Calculated properties

SnSiGeSe6 (C2, monoclinic)
functional: M06-SX
remark: doubtful: it includes the strain energy of another functional's geometry
enthalpy of mixing ΔH_mix from the C2/c end members SnGe2Se6 and SnSi2Se6: -1.206 meV/atom